Calculated properties

We ran r2SCAN meta-GGA on SrLaGaGe (Amm2) and found that its shear modulus is 32.2 GPa, its Young's modulus of elasticity is 79.1 GPa, its negative ratio of transverse to axial strain is 0.23, its ρ_calc is 5.38 g/cm^3, its B is 48.3 GPa and its elastic anisotropy index Aᵁ is 0.34. When PrPdIn (P-62m) is calculated with r2SCAN meta-GGA, the shear modulus is 25.2 GPa, the Young's modulus of elasticity is 68.9 GPa, the negative ratio of transverse to axial strain is 0.36, the ρ_calc is 8.50 g/cm^3, the B is 84.9 GPa and the elastic anisotropy index Aᵁ is 1.5.